DFT results

According to r2SCAN with spin–orbit coupling, calcium cadmium chloride (CaCdCl₄) (P2/m, no. 10) has a spin-orbit-induced spin splitting in the valence band of 0.00 meV, a VB spin-splitting coefficient α of 0.00 eV Å, a conduction-band spin splitting of 0.00 meV and a linear spin-splitting coefficient of the conduction band of 0.00 eV Å.
According to r2SCAN with spin–orbit coupling, cesium rubidium protactinium selenide (Cs₂RbPaSe₄) (P2/m, no. 10) has a spin-orbit-induced spin splitting in the valence band of 0.00 meV, a VB spin-splitting coefficient α of 0.00 eV Å, a conduction-band spin splitting of 0.00 meV and a linear spin-splitting coefficient of the conduction band of 0.00 eV Å.
At the r2SCAN with spin–orbit coupling level, KTa(AsO₄)₂ (C2/m, no. 12) shows a spin-orbit-induced spin splitting in the valence band of 0.00 meV, a VB spin-splitting coefficient α of 0.00 eV Å, a conduction-band spin splitting of 0.00 meV and a linear spin-splitting coefficient of the conduction band of 0.00 eV Å.
At the r2SCAN with spin–orbit coupling level, strontium lanthanum selenide (SrLa₂Se₄) (Cmcm, no. 63) shows a spin-orbit-induced spin splitting in the valence band of 0.00 meV, a VB spin-splitting coefficient α of 0.00 eV Å, a conduction-band spin splitting of 0.00 meV and a linear spin-splitting coefficient of the conduction band of 0.00 eV Å.
At the r2SCAN with spin–orbit coupling level, Rb₂Si₄O₉ (P6₃/m, no. 176) shows a spin-orbit-induced spin splitting in the valence band of 0.00 meV, a VB spin-splitting coefficient α of 0.00 eV Å, a conduction-band spin splitting of 0.00 meV and a linear spin-splitting coefficient of the conduction band of 0.00 eV Å.
At the r2SCAN with spin–orbit coupling level, C₃₆H₃₀As₂N₂O₄Pd (P-1, no. 2) shows a spin-orbit-induced spin splitting in the valence band of 0.00 meV, a VB spin-splitting coefficient α of 0.00 eV Å, a conduction-band spin splitting of 0.00 meV and a linear spin-splitting coefficient of the conduction band of 0.00 eV Å.
At the r2SCAN with spin–orbit coupling level, RaSr3Br8 (I4/mmm) shows a spin-orbit-induced spin splitting in the valence band of 0.00 meV, a VB spin-splitting coefficient α of 0.00 eV Å, a conduction-band spin splitting of 0.00 meV and a linear spin-splitting coefficient of the conduction band of 0.00 eV Å.
According to r2SCAN with spin–orbit coupling, K3Y2ScO6 (C2/m) has a spin-orbit-induced spin splitting in the valence band of 0.00 meV, a VB spin-splitting coefficient α of 0.00 eV Å, a conduction-band spin splitting of 0.00 meV and a linear spin-splitting coefficient of the conduction band of 0.00 eV Å.
At the r2SCAN with spin–orbit coupling level, Sr(OH)Cl·4H₂O (P-1, no. 2) shows a spin-orbit-induced spin splitting in the valence band of 0.00 meV, a VB spin-splitting coefficient α of 0.00 eV Å, a conduction-band spin splitting of 0.00 meV and a linear spin-splitting coefficient of the conduction band of 0.00 eV Å.
At the r2SCAN with spin–orbit coupling level, NaSc(CN₂)₂ (Pbcn, no. 60) shows a spin-orbit-induced spin splitting in the valence band of 0.00 meV, a VB spin-splitting coefficient α of 0.00 eV Å, a conduction-band spin splitting of 0.00 meV and a linear spin-splitting coefficient of the conduction band of 0.00 eV Å.
According to r2SCAN with spin–orbit coupling, Fr2RbYBr6 (Fm-3m) has a spin-orbit-induced spin splitting in the valence band of 0.00 meV, a VB spin-splitting coefficient α of 0.00 eV Å, a conduction-band spin splitting of 0.00 meV and a linear spin-splitting coefficient of the conduction band of 0.00 eV Å.
At the r2SCAN with spin–orbit coupling level, Cu₂InBS₄ (I-4, no. 82) shows a spin-orbit-induced spin splitting in the valence band of 32 meV and a conduction-band spin splitting of 0.00 meV.
According to r2SCAN with spin–orbit coupling, NaLiB₂N₂H₁₀ (P-1, no. 2) has a spin-orbit-induced spin splitting in the valence band of 0.00 meV, a VB spin-splitting coefficient α of 0.00 eV Å, a conduction-band spin splitting of 0.00 meV and a linear spin-splitting coefficient of the conduction band of 0.00 eV Å.
According to r2SCAN with spin–orbit coupling, C₂₁H₁₇NO (P2₁, no. 4) has a spin-orbit-induced spin splitting in the valence band of 0.00 meV and a conduction-band spin splitting of 0.00 meV.
According to r2SCAN with spin–orbit coupling, LiAgSO₄ (I-4, no. 82) has a spin-orbit-induced spin splitting in the valence band of 27 meV, a VB spin-splitting coefficient α of 0.09 eV Å and a conduction-band spin splitting of 0.00 meV.
At the r2SCAN with spin–orbit coupling level, Ba2B5O9Cl (Pnn2) shows a spin-orbit-induced spin splitting in the valence band of 2 meV and a conduction-band spin splitting of 0.00 meV.
According to r2SCAN with spin–orbit coupling, C₇H₁₀N₂O₂ (P-1, no. 2) has a spin-orbit-induced spin splitting in the valence band of 0.00 meV, a VB spin-splitting coefficient α of 0.00 eV Å, a conduction-band spin splitting of 0.00 meV and a linear spin-splitting coefficient of the conduction band of 0.00 eV Å.
At the r2SCAN with spin–orbit coupling level, ZnPd(NH3)4(C2O4)2·4H2O (I222) shows a spin-orbit-induced spin splitting in the valence band of 0.00 meV and a conduction-band spin splitting of 0.00 meV.
At the r2SCAN with spin–orbit coupling level, C₁₄H₁₆N₂O₂ (P2₁, no. 4) shows a spin-orbit-induced spin splitting in the valence band of 0.00 meV and a conduction-band spin splitting of 0.00 meV.
According to r2SCAN with spin–orbit coupling, KTlCdGeTe₄ (I222, no. 23) has a spin-orbit-induced spin splitting in the valence band of 34 meV and a conduction-band spin splitting of 36 meV.
According to r2SCAN with spin–orbit coupling, NaLi4ReO6 (C2/m) has a spin-orbit-induced spin splitting in the valence band of 0.00 meV, a VB spin-splitting coefficient α of 0.00 eV Å, a conduction-band spin splitting of 0.00 meV and a linear spin-splitting coefficient of the conduction band of 0.00 eV Å.
According to r2SCAN with spin–orbit coupling, lanthanum diselenide (Pma2, no. 28) has a spin-orbit-induced spin splitting in the valence band of 20 meV and a conduction-band spin splitting of 0.00 meV.
According to r2SCAN with spin–orbit coupling, Rb₃SiF₇ (P4/mbm, no. 127) has a spin-orbit-induced spin splitting in the valence band of 0.00 meV, a VB spin-splitting coefficient α of 0.00 eV Å, a conduction-band spin splitting of 0.00 meV and a linear spin-splitting coefficient of the conduction band of 0.00 eV Å.
At the r2SCAN with spin–orbit coupling level, AgBeAsO₄ (I-4, no. 82) shows a spin-orbit-induced spin splitting in the valence band of 69 meV and a conduction-band spin splitting of 0.00 meV.